[r²SCAN+SOC] Sc2In2S(11-20) (R-3m), t_film = 3.5 Å: work function = 3.8 eV